DFT results

Formula & Symmetry & Case & Method & Calculated largest energy gap near the Fermi level [eV] & Calculated HOMO-LUMO energy gap ΔE_HL [eV] \\
\hline
GaB4As5 & Cm & Al substituting for Ga, 1 in 5 & hybrid DFT (HSE06) & 1.077 & 1.077 \\